Calculations on LaCuS2 (Pmma) with HSE06 hybrid DFT yield a ΔEf of -1.53 eV/atom.
With r2SCAN meta-GGA, we obtain for FeMnNb (Imma, orthorhombic) (remark: doubtful: a missing or small moment may come from starting with too little spin, or none) a ΔEf of 0.19 eV/atom.
With MACE-MPA-0 (machine-learned potential), we obtain for La4Lu2O9 (P-3m1, trigonal) a ΔEf of -3.61 eV/atom.
Calculations on BaOSb2Sr3 (I4mm, tetragonal) with HSE06 hybrid DFT yield a ΔEf of -1.72 eV/atom.
With DFT-LDA, we obtain for Ga2Li2S3Se (C2, monoclinic) a ΔEf of -1.07 eV/atom.
With r2SCAN meta-GGA, we obtain for Br3ClCsLi2Rb (Amm2, orthorhombic) a ΔEf of -2.01 eV/atom.
Calculations on Cu3IrMg4 (P4/mmm, tetragonal) with HSE06 hybrid DFT (remark: doubtful: it includes the strain energy of another functional's geometry) yield a ΔEf of -0.19 eV/atom.
Calculations on Cd2MgO4Zn (R3m, rhombohedral) with r2SCAN meta-GGA yield a ΔEf of -1.65 eV/atom.
With GGA-PBEsol, we obtain for ErScO2 (R-3m) a ΔEf of -2.90 eV/atom.
With HSE06 hybrid DFT, we obtain for CuMo3 (Pm-3n, cubic) a ΔEf of 0.26 eV/atom.
With r2SCAN meta-GGA, we obtain for LaMg2Zn2 (I4/mmm) a ΔEf of -0.26 eV/atom.
Calculations on Ta2WGe6 (C222) with r2SCAN+rVV10 yield a ΔEf of -0.08 eV/atom.
Calculations on C3N6Sc2 (R-3c, rhombohedral) with r2SCAN+SOC yield a ΔEf of -0.90 eV/atom.
With PET-OMat-S (machine-learned potential), we obtain for Y2PtAg (P4/mmm) a ΔEf of -0.79 eV/atom.
With r2SCAN meta-GGA, we obtain for Sc6Sn2N (Fm-3m) a ΔEf of -0.92 eV/atom.
With r2SCAN meta-GGA, we obtain for Hg2SSe4TeZn4 (C2, monoclinic) a ΔEf of -0.60 eV/atom.
With GGA-PBEsol, we obtain for GaLiS4Sn (I-4, tetragonal) a ΔEf of -0.74 eV/atom.
Calculations on LaNiO3 (Imma) with DFT-LDA (remark: doubtful: it includes the strain energy of another functional's geometry) yield a ΔEf of -2.58 eV/atom.
Calculations on RhTaTiW (F-43m, cubic) with r2SCAN meta-GGA yield a ΔEf of -0.39 eV/atom.
With r2SCAN meta-GGA, we obtain for ZnAl2Te4 (P-42m) a ΔEf of -0.57 eV/atom.
Calculations on MgSSeTe2Tl2 (P1, triclinic) with GGA-PBEsol yield a ΔEf of -0.34 eV/atom.
Calculations on HN2Sr2 (C2/c, monoclinic) with BEEF-vdW yield a ΔEf of -0.55 eV/atom.
Calculations on K4Li4TeSe3 (Pm) with PET-OMAD-S (machine-learned potential) yield a ΔEf of -1.14 eV/atom.
Calculations on Au2SbSc (I4/mmm, tetragonal) with mBEEF yield a ΔEf of -0.63 eV/atom.